[DD-r2SCANH] Mg2CdZn3O6 (magnesium cadmium zinc oxide) (space group No. 156), (10-10) biaxial strain, ε∥ = +1.6%, ε⊥ = 0: calculated smallest direct gap = 3.765 eV
[DFT-LDA] HfCu4Ga intermetallic (space group No. 216): density of states within about 0.2 eV of the Fermi level = 0.555 states/eV per atom